Simulation summary

formula  space group  case  method  remark  top optical phonon [cm⁻¹]
lithium fluorosulfonate (LiSO<sub>3</sub>F)  C2/m  (001) biaxial strain, ε = +0.75%  CHGNet 0.3.0+D3(BJ) (machine-learned potential)  without LO-TO splitting  1250
Sr<sub>2</sub>GaO<sub>4</sub>  I4/mmm  using the Sr<sub>2</sub>AlO<sub>4</sub> cell parameters  DFT (PBEsol)  without LO-TO splitting  720
CaAgZnSi<sub>2</sub>  I-4m2  (001) biaxial strain, ε = +3%  HSEsol  without LO-TO splitting  467
Nb<sub>4</sub>CN  Cmmm  using the Hf<sub>4</sub>CN cell parameters  r2SCAN meta-GGA  without LO-TO splitting  529
Cs<sub>2</sub>TeF<sub>4</sub>Cl<sub>2</sub>  I4/mmm  -  r2SCAN+D4  without LO-TO splitting  488
InSbS4  P2/m  -  r2SCAN+D3(BJ)  without LO-TO splitting  343
Ca<sub>2</sub>La<sub>4</sub>Ge<sub>2</sub>ON  I4/mmm  -  HSE06 hybrid DFT  without LO-TO splitting  393
WNbMo<sub>4</sub>  P-3m1  -  PET-OMat-S (machine-learned potential)  without LO-TO splitting  244
chlorogermane (GeH<sub>3</sub>Cl)  Cmc2<sub>1</sub>  P = 3 GPa  rev-vdW-DF2  without LO-TO splitting  2160
BSi2As  I-42d  -  MACE-MPA-0 (machine-learned potential)  without LO-TO splitting  426
CaTi<sub>2</sub>Pt<sub>2</sub>  I4/mmm  using the CaZr<sub>2</sub>Pt<sub>2</sub> cell parameters  DFT (PBEsol)  without LO-TO splitting  234
CdHgSe2  R3m  -  DFT-LDA  without LO-TO splitting  194
In3GaS4  Cmcm  -  DFT (PBEsol)  without LO-TO splitting  354
Ge<sub>4</sub>Se<sub>3</sub>S  Cm  -  PET-OMat-S (machine-learned potential)  without LO-TO splitting  302
KAlC<sub>2</sub>O<sub>6</sub>  R-3  -  DFT (PBEsol)  without LO-TO splitting  1441
Nb<sub>2</sub>Ru<sub>6</sub>B  Fm-3m  -  DFT (PBEsol)  without LO-TO splitting  684
CaYIrRh<sub>3</sub>  R3m  sheared by +2.4% between the [0001] and [1-100] axes  r2SCAN meta-GGA  without LO-TO splitting  256
TaTiZn<sub>4</sub>  Pmmm  -  DFT (PBEsol)  without LO-TO splitting  277
purple plague (AuAl<sub>2</sub>)  -  -  HSE06 hybrid DFT  without LO-TO splitting  258
PdTeO<sub>3</sub>  P2<sub>1</sub>/m  (001) biaxial strain, ε = -1%  r2SCAN+rVV10  without LO-TO splitting  698
LaIrZn  P-6m2  +1.6% uniaxial strain along [1-100]  DFT (PBEsol)  without LO-TO splitting  226
MgYScAl  F-43m  -  HISS  without LO-TO splitting  267
MoRhP  P-62m  -  MACE-MPA-0 (machine-learned potential)  without LO-TO splitting  434
Zr<sub>2</sub>MoAu  Fm-3m  (001) biaxial strain, ε = +2%  HISS  without LO-TO splitting  206
ScZrRu2  Fm-3m  -  r2SCAN meta-GGA  without LO-TO splitting  262
Ca<sub>4</sub>BaTe<sub>5</sub>  I4/mmm  -  DFT (PBEsol)  without LO-TO splitting  195
Ba<sub>2</sub>LaTaO<sub>6</sub>  R-3  +2.4% equibiaxial strain in (10-10), other strain components zero  r2SCAN meta-GGA  without LO-TO splitting  745
YWO<sub>4</sub>  Cmmm  (001) biaxial strain, ε = -1%  PET-OMAD-S (machine-learned potential)  without LO-TO splitting  786
LaRhGa5  P4/mmm  -  PET-OMAD-S (machine-learned potential)  without LO-TO splitting  224
molybdenum dinitride (MoN<sub>2</sub>)  P6<sub>3</sub>/mmc  P = 15 GPa  r2SCAN meta-GGA  without LO-TO splitting  1203
MgMoIr<sub>2</sub>  P4/mmm  -  r2SCAN meta-GGA  without LO-TO splitting  314
ScZrSi<sub>2</sub>P<sub>2</sub>  P4mm  -  r2SCAN meta-GGA  without LO-TO splitting  334